Calculated properties

Task: estimate the DFT (PBEsol) result for Na3CrH6 (C2/m) (-1.5% equibiaxial strain in (001), other strain components zero).
Answer: magnetic moment 0.30 μB/atom

Task: estimate the mTASK result for pyrite-type platinum dinitride (+0.5% [001] uniaxial strain) (remark: doubtful).
Answer: hole mass (harmonic mean over directions) 0.239 m_e

Task: estimate the DFT (r2SCAN) result for gamma-Cu3Sn (Fm-3m) (at 8 GPa).
Answer: calculated band gap 0.00 eV
Experiment gives Cu3Sn (phase not stated) at ambient pressure a band gap of 0 eV (a metal, no gap).

Task: estimate the DFT (PBEsol) result for LuCu2Al3 (P6/mmm).
Answer: density 6.701 g/cm³, mean distance to the nearest neighbour 2.591 Å, lattice constant a 5.238 Å, lattice constant c 3.994 Å and mean distance from the Lu site to its 18 nearest neighbours 3.204 Å

Task: estimate the HSEsol result for Hf2SnV2S10 (P-3m1) (at the lattice parameters of Hf2SnV2Se10).
Answer: magnetic moment 0.13 μB/atom

Q: What does PET-MAD-S 1.6 (machine-learned potential) give for Nb3InN (Cmcm)?
A: The lowest optical phonon at the zone centre (negative if imaginary) is 75.44 cm⁻¹.

Q: What does SevenNet-0 (machine-learned potential) give for Si2Ge3C (Cm) (remark: doubtful: it relaxed to a cell whose proportions differ from the given one's by over 8%)?
A: The formation energy is 0.18 eV/atom.

Q: What does DFT (r2SCAN) give for Ti2NbAl9 (C2/m) (+2% biaxial strain parallel to (001))?
A: The calculated band gap is 0.00 eV.

Q: What does DFT (r2SCAN) give for MnRu5Ga4 (P4/mmm)?
A: The bulk modulus is 221 GPa.

Q: What does rVV10 give for C18H15IF3NO (P1) (remark: doubtful: the cell isn't fully relaxed)?
A: The lowest optical phonon at the zone centre (negative if imaginary) is 38.01 cm⁻¹.

Q: What does PBEsol+DMFT give for TiFe2Ge (Fm-3m) (at the lattice parameters of HfFe2Ge)?
A: The calculated band gap is 0.00 eV.

Task: estimate the vdW-DF3-opt2 result for CaZn (P4/mmm) (remark: doubtful: it includes the strain energy of another functional's geometry).
Answer: formation energy -0.29 eV/atom

Task: estimate the PET-OMat-S (machine-learned potential) result for CoPt6Fe5 (Cmmm).
Answer: bulk modulus 194 GPa

Task: estimate the RPA@r2SCAN result for TaCoNi (Cmcm).
Answer: formation energy -0.19 eV/atom

Q: What does hybrid DFT (HSE06) give for Ni2CuAl4 (R-3m)?
A: The calculated band gap is 0.00 eV.

Q: What does PBEsol+DMFT give for SrMnBi2 (I-4m2) (at 3 gigapascals)?
A: The largest lasting moment of a d shell in the paramagnet is 4.605 μB and the largest instantaneous moment of a d shell is 4.652 μB.

Q: What does DFT (r2SCAN) give for Ta5V3N8 (Amm2)?
A: The formation energy is -1.25 eV/atom.

Q: What does MACE-MPA-0 (machine-learned potential) give for Co4AgFe (Pmm2)?
A: The formation energy is 0.18 eV/atom.

Task: estimate the PBEsol+DMFT result for Hf2Ti2N (Cmmm).
Answer: largest lasting moment of a d shell in the paramagnet 0.162 μB, largest instantaneous moment of a d shell 1.605 μB and mass enhancement of the quasiparticles 1.178

Task: estimate the WC result for VTaMoIr (F-43m).
Answer: density of states within about 0.2 eV of the Fermi level 0.949 states/eV per atom and mean Fermi velocity 2.995 10⁵ m/s

Q: What does EAM (force field) give for FePd4Ni4 (C2/m) (+1% biaxial strain parallel to (100))?
A: The energy relative to the unstrained cell is 1.961 meV/atom and the mean in-plane stress, positive in tension is 2.401 GPa.

Q: What does PET-OMat-S (machine-learned potential) give for TiNi5As (P4/mmm)?
A: The elastic constant C44 is 90.21 GPa, the Poisson's ratio (Hill average) is 0.321, the longitudinal speed of sound in a polycrystal is 5.775 km/s, the transverse speed of sound in a polycrystal is 2.964 km/s and the elastic Debye temperature is 426.3 K.

Task: estimate the hybrid DFT (HSE06) result for Ta5C3P2 (R-3m) (+1.5% [0001] uniaxial strain).
Answer: calculated band gap 0.00 eV

Task: estimate the hybrid DFT (HSE06) result for NiCu6Zn (P4/mmm).
Answer: density of states within about 0.2 eV of the Fermi level 0.257 states/eV per atom